First-principles data

| Formula | Symmetry | System | Method | Remark | Result |
|---|---|---|---|---|---|
| InGa2AsSb2 | P3m1 | - | HISS | - | mean density of states in a window of roughly ±0.2 eV centred on EF 0.026 states/eV per atom |
| cubic AlCZr3 | #221 | - | r2SCAN meta-GGA | - | E_form -0.6 eV per atom |
| Ti5Nb | P6/mmm | - | HISS | - | mean density of states in a window of roughly ±0.4 eV centred on EF 0.663 states/eV per atom; modulus of rigidity (Hill average) 77.86 GPa; Young's modulus (Voigt–Reuss–Hill average) 198.0 GPa; c11 241.5 GPa; c12 124.4 GPa; c13 57.98 GPa |
| hexagonal AgGaHf | #187 | - | r2SCAN meta-GGA | - | mean density of states in a window of roughly ±0.2 eV centred on EF 0.475 states/eV per atom; average Fermi velocity 5.092 10⁵ m/s |
| trigonal Mo2SSe7Sn2 | #156 | on the lattice of Ti2Mo2SSe7 | HSE06 hybrid DFT | - | computed band-gap energy 0.0 eV |
| monoclinic Cl4SeTe3Zr2 | #8 | +3% shear strain between [100] and [010] | DFT (PBEsol) | doubtful: it relaxed to a cell whose proportions differ from the given one's by over 8% | strain energy per atom 1.909 meV atom⁻¹; shearing stress (τ) 0.729 GPa |
| rhombohedral NaScTe2 | #166 | - | PET-OMat-S (machine-learned potential) | without LO-TO splitting | highest phonon wavenumber at q = 0 (without LO–TO splitting) 235 cm^-1 |
| tetragonal As2Mg4PRb | #123 | - | optPBE-vdW | - | B0 30 GPa |
| Sr2CN2F2 | P-3m1 | - | WC | without LO-TO splitting | highest phonon wavenumber at q = 0 (without LO–TO splitting) 2119 cm^-1 |
| cubic O4Zn2Zr | #227 | - | r²SCAN+rVV10 | - | electron band mass 0.37 m₀ |
| tetragonal AgTa8 | #139 | - | DFT (PBEsol) | - | c33 271.0 GPa; c44 86.85 GPa; Poisson's ratio (Voigt–Reuss–Hill average) 0.354; aggregate compressional wave velocity VP 4.198 km/s; aggregate shear-wave velocity VS 1.993 km/s; Debye temperature ΘD from the average sound velocity 256.8 K |
| tetragonal SeTe2Zn3 | #119 | - | PET-MAD-S 1.6+D3(BJ) (machine-learned potential) | - | modulus of rigidity (Hill average) 26.64 GPa; Young's modulus (Voigt–Reuss–Hill average) 68.43 GPa; c11 93.83 GPa; c12 23.05 GPa; c13 41.84 GPa; c33 75.22 GPa |
| orthorhombic PtV5 | #65 | - | MACE-MPA-0 (machine-learned potential) | without LO-TO splitting | highest phonon wavenumber at q = 0 (without LO–TO splitting) 258 cm^-1 |
| RuO4 | I-42m | - | vdW-DF3-opt2 | - | softest optical mode frequency at q = 0 (negative if unstable) 93.31 cm^-1 |
| rhombohedral GeSc2Te | #160 | - | SG4 | - | ρλ perpendicular to the c-axis 36.80 10⁻¹⁶ Ω m²; product of resistivity and electron mean free path along the c direction 30.20 10⁻¹⁶ Ω m²; energy relative to the P63/mmc phase 84.10 meV atom⁻¹ |
| orthorhombic GeTi | #63 | - | MS-B86bl | - | atomic volume 16 Å³/atom |